An Y–Ta defect pair (YHf–TaHf) in polar orthorhombic HfO<sub>2</sub> [Pca2<sub>1</sub>] was studied in HSE (remark: some electrons of Ta_Hf–Y_Hf(-6) may be the host's own; Ta_Hf–Y_Hf(-6) may not be converged; some electrons of Ta_Hf(-5) may be the host's own; Ta_Hf(-5) may not be converged), where its E<sub>bind</sub> for Ta<sub>Hf</sub><sup>5-</sup> + Y<sub>Hf</sub><sup>-</sup> → (Ta<sub>Hf</sub>-Y<sub>Hf</sub>)<sup>6-</sup> (positive = bound) equals -0.40 eV.